Computed values

Task: estimate the PBEsol with a finer k-mesh on r2SCAN+rVV10 geometries result for a slab of Pca2_1 Hf0.5Zr0.5O2(111) in contact on both sides with the (111) surface of short-circuited iridium electrodes (6 cation planes thick, ordered alloy, fcc Ir strained to fit the film, abrupt single-domain model, polarization counted from cubic fluorite, with 1/2 H added for each outermost cation at its top interface) (remark: not checked against measurements).
Answer: energy difference between the polarities (polarized up minus down) 0.02 J/m²